| Compound | Case | Theory | Remark | ΔE_onset (O K-edge XAS, relative to the same atom without the defect) [eV] | O K-edge absorption centroid shift relative to the same atom without the defect [eV] |
|---|---|---|---|---|---|
| non-crystalline InGaZnO₄ | O atom (neighbours In at 2.06 Å (which has 4 O), In at 2.07 Å (4 O), In at 2.17 Å (6 O); 2.48 Å from the defect) at an O vacancy (charge +2; the missing O was bonded to 3 In; nearest metals In at 2.1 Å, In at 2.2 Å, In at 2.4 Å, Ga at 3.2 Å and In at 3.3 Å) | LAK with a full core hole on r2SCAN geometries | such values missed their lab check; a learned potential made the glass | -0.11 | -0.22 |
| amorphous In-Zn oxide (In:Zn = 1:1) | O atom (neighbours Zn at 1.95 Å (which has 4 O), In at 2.07 Å (5 O), In at 2.14 Å (6 O), In at 2.25 Å (5 O); 2.55 Å from the defect) at an O vacancy (charge 0; the missing O was bonded to 3 In and 1 Zn; nearest metals Zn at 1.6 Å, In at 2.0 Å, In at 2.0 Å, In at 2.9 Å and In at 3.1 Å) | r2SCAN with a full core hole | such values missed their lab check; a learned potential made the glass | -0.35 | 0.03 |